Calculated properties

According to vdW-DF-cx, In substituting for Ge in LaAuGe in P-6m2 (1 in 12) has a DOS within ~0.4 eV of EF of 0.657 states/eV per atom. At the hybrid DFT (HSE06) level, neutral interstitial C in C2N3Nb3Ta2 in P3m1 (simulation box of 40 atoms) shows a DOS within ~0.4 eV of EF of 0.226 states/eV per atom. According to DFT (r2SCAN), substitutional Zr (site 2 of 2) in neptunium in P4/nmm (sublattice concentration 1/32) has a DOS within ~0.4 eV of EF of 2.319 states/eV per atom. According to r2SCAN+D4, a neutral Sr antisite on the Ba site in Au6Ba2Sr in P-31m (simulation box of 27 atoms) (remark: doubtful: the average over energy may be far from the value at the Fermi level itself, and can even change the other way) has a DOS within ~0.4 eV of EF of 0.318 states/eV per atom. According to hybrid DFT (HSE06), Ga on the Sb site in SbYZr in I4/mmm (sublattice concentration 1/10) has a DOS within ~0.4 eV of EF of 0.819 states/eV per atom. According to DFT (r2SCAN), a neutral Ca monovacancy in Ca2Cu9Y in C2/m (simulation box of 36 atoms) has a DOS within ~0.4 eV of EF of 0.430 states/eV per atom. At the r2SCAN+SOC level, Ta2PdS6 in C2/m shows a DOS within ~0.4 eV of EF of 0.102 states/eV per atom. According to DFT (r2SCAN), Au4Cd4InSn3 in P-43m has a DOS within ~0.4 eV of EF of 0.332 states/eV per atom. At the DFT-PBEsol level, a neutral Ga antisite on the Mg site in GaMg2Pt9 in P4/mmm (simulation box of 24 atoms) shows a DOS within ~0.4 eV of EF of 0.672 states/eV per atom. At the WC level, OY3 in R-3c shows a DOS within ~0.4 eV of EF of 1.089 states/eV per atom. At the hybrid DFT (HSE06) level, Al9NbTiW in Cm shows a DOS within ~0.4 eV of EF of 0.139 states/eV per atom. At the r2SCAN+SOC level, C6NbSc3Ta2 in C2/m shows a DOS within ~0.4 eV of EF of 0.139 states/eV per atom.